Computed values

compound	case	functional	remark	result
arsenic substituted for one titanium atom lying 1.3 Å beneath the aluminum-terminated (110) surface of gamma TiAl	reference cell for Miller indices: 4 atoms	BEEF-vdW on rescaled rev-vdW-DF2 geometries	the same calculation in rev-vdW-DF2 missed its lab check on pure metals	substitution energy (As taken from gaseous AsH3 minus 3/2 H2, Ti returned to solid Ti) -0.98 eV; segregation energy (from the like site 4.2 Å deep, negative if this site is favored) -0.50 eV
substitutional Sn at the Ni site 4.0 Å below the Ni/Si-terminated NiSi(111) surface	crystal axes b, a, c in order of increasing length	rev-vdW-DF2	this method missed its lab check on pure metals; metastable, as a structure with a displaced host atom lies over 1 eV lower	substitution energy (Sn taken from solid α-Sn, Ni returned to ferromagnetic solid Ni) 3.82 eV
Zn in place of one Si atom 0.4 Å below the Sc-terminated ScSi(010) surface	axes c < a < b	BEEF-vdW on rescaled rev-vdW-DF2 geometries	the same calculation in rev-vdW-DF2 missed its lab check on pure metals	substitution energy (Zn taken from solid Zn, Si returned to solid Si) 0.78 eV
Al in place of one Rh atom 2.3 Å below the Al/Rh-terminated RhAl(110) surface	-	r2SCAN+rVV10 on rescaled rev-vdW-DF2 geometries	the same calculation in rev-vdW-DF2 missed its lab check on pure metals	substitution energy (Al taken from solid Al, Rh returned to solid Rh) 1.95 eV